First-principles data

compound & space group & theory & remark & result & observed \\
\hline
ZnH$_{2}$O & Cmc2$_{1}$ & r2SCAN+rVV10 & - & mean atomic volume 10 Å³ per atom & - \\
ZnSe & P$\bar{3}$m1 & r²SCAN & - & calculated minimum vertical gap between the valence and conduction bands 2.40 eV & ZnSe (F-43m): band gap = 2.8 eV (0 K) \\
NbNaRb$_{2}$O$_{4}$ & Pmmn & HSE & - & net spin moment 0.0 μB per atom & - \\
AgW$_{3}$V$_{5}$Ti & Cmme & r²SCAN & the magnetic order is undecided & net spin moment 0.0 μB per atom & - \\
NaSH & P4/nmm & r2SCAN+rVV10 & - & formation energy from the elements -0.8 eV/atom & NaSH (R-3m): formation enthalpy = -56.5 kcal/mol (298 K) \\
AlBeGdO$_{4}$ & Pnma & r²SCAN & - & largest atom-resolved magnetic moment 6.82 μ_B; magnetic polarization J 0.00 T; lowest energy among non-FM spin configurations, referenced to FM -1 meV per magnetic atom & - \\
Ti$_{16}$Sr$_{15}$N$_{32}$ & P4mm & r²SCAN & - & mass density 4.52 g/cm3; energy relative to the most stable decomposition products 59 meV atom⁻¹; crystal binding energy relative to isolated atoms 5.58 eV/atom; density of states at the Fermi level 0.27 per eV per atom & - \\
Zn$_{3}$Pd$_{4}$Ti & I4/mmm & r²SCAN & - & modulus of rigidity (G) 61 GPa; Young's modulus E 163 GPa & - \\